We ran CAM-B3LYP on In5Al2P7 (space group R3m) and found that its calculated minimum vertical band gap is 4.377 eV.
When CdGaAsSe (space group R3m) is calculated with PET-OMat-S (machine-learned potential), the V/N is 26.6 A^3/atom.